Computed values

PBEsol gives a Sb-on-S substitution (SbS) (site 1 of 2) in lithium hydrogen sulfide (LiHS) [Pmc21] (1 out of 8) a net spin moment of the cell of 1 μB and a largest spin moment on one atom of 0.285 μB.
r²SCAN gives the (101) face of TiV4Si3 [I4/mcm] (8.5 Å thick layer) a density of states within about 0.2 eV of the Fermi level of 0.724 states/eV per atom.